First-principles data

Compound, Space group, Case, Method, Remark, Result
(11-20) GeN2Zn surface, P3m1, film 6.4 angstroms in thickness, PBE, -, avg. NN distance rNN 1.866 Å; height difference between the highest and lowest nuclei in the film 5.251 Å; shortest interatomic distance d_min 1.769 Å
InN, F-43m, "(110) surface, 5.3 Å film", PBEsol, -, ionisation energy 5.25 eV
CuPt-ordered AlAs2Ga, R3m, -, GLLB-SC, -, theoretical bandgap energy 1.25 eV
BaCa2PbO, P4/mmm, -, revPBE+D3(BJ), doubtful: the cell and its end members may not have kept one structure, mixing energy relative to Ba3PbO and Ca3PbO in the Pm-3m structure 109.2 meV/atom